PBEsol predicts that polar orthorhombic (Pca21) HfO2 with Y on 6.25% of the cation sites and Ta on 6.25% of the cation sites ((001) film at 0% biaxial strain, one quasi-random Hf28Y2Ta2O64 cell) (remark: not checked against measurements) has a cell length a of 5.235 Å, a b-axis lattice parameter of 5.029 Å and a cell length c of 5.053 Å.

scalar-relativistic PBE0 gives an isolated pair of neutral Sc and I atoms (lowest electronic state found, relative to the separate atoms) (remark: not checked against measurements) an E_int at R = 2 Å of 0.760 eV, an E_int at R = 2.2 Å of -1.882 eV and an E_int at R = 2.4 Å of -3.063 eV.

rev-vdW-DF2 predicts that the decomposition of surface-bound N₂ to 2 surface-bound nitrogen atoms on Ru(0001) already carrying 11.8 O per nm² (surface cell area 1.02 nm²) (remark: this method missed its lab check on clean surfaces' barriers) has an energy barrier for the surface reaction from the adsorbed initial state of 3.09 eV, a reverse barrier height, Eb,rev, from products at infinite separation on the surface of 2.33 eV, a transition-state level on the energy profile, with the gas-phase reactant as zero of 2.81 eV and a change in transition-state energy from the clean surface, with both energies relative to the gas of 2.12 eV.

optB88-vdW//rev-vdW-DF2 predicts that an adlayer of atomic H on Al/Cu-terminated θ-CuAl2(101) (1.41 nm² cell) (remark: not checked against measurements) has an E_f per adsorbate at 0.7 nm⁻² (average, referenced to H₂(g)) of -0.23 eV, an E_f per adsorbate at 4.3 nm⁻² (average, referenced to H₂(g)) of -0.25 eV, an E_f per adsorbate at 6.4 nm⁻² (average, referenced to H₂(g)) of -0.16 eV and an E_f per adsorbate at 21.3 nm⁻² (average, referenced to H₂(g)) of -0.01 eV.